Calculated properties

MACE-MPA-0 (machine-learned potential) predicts that Nb₅Ga (space group P2/m) (uniaxial [100] strain of +1.5%) has a strain energy Es of 1.380 meV atom⁻¹ and a σ (uniaxial, tension positive) of 1.699 GPa.
DFT (PBEsol) gives W (space group Im-3m) (+2.25% uniaxial strain along [110]) (remark: doubtful) a strain energy Es of 8.951 meV atom⁻¹.
PET-OMat-S (machine-learned potential) gives 27R-SiC (uniaxial [0001] strain of -2%) a strain energy Es of 7.121 meV atom⁻¹ and a σ (uniaxial, tension positive) of -10.93 GPa.
DFT (PBEsol) gives cubic CdS (space group F-43m) ([110]–[001] shear strain: +1.5%) a strain energy Es of 0.455 meV atom⁻¹ and a σ_shear of 0.392 GPa.
DFT-LDA gives SbSeCl (space group C2/m) (+3% biaxial strain in the (100) plane) a strain energy Es of 7.171 meV atom⁻¹ and a mean in-plane normal stress in the tension-positive convention of 1.435 GPa.
SevenNet-0 (machine-learned potential) predicts that Na3HF2 (space group Immm) (+1.6% uniaxial strain along [001], other dimensions held) has a strain energy Es of 0.641 meV atom⁻¹ and a σ (uniaxial, tension positive) of 0.947 GPa.
r2SCAN meta-GGA gives CuGaSeTe (space group I2₁2₁2₁) ((100) in-plane biaxial strain of +1.6%) a strain energy Es of 3.071 meV atom⁻¹ and a mean in-plane normal stress in the tension-positive convention of 1.229 GPa.
PET-OMAD-S+D3(BJ) (machine-learned potential) predicts that BeZnO₂ (space group I-42d) ((100) plane strained biaxially by +1.5%, remaining dimensions unchanged) has a strain energy Es of 4.650 meV atom⁻¹ and a mean in-plane normal stress in the tension-positive convention of 5.451 GPa.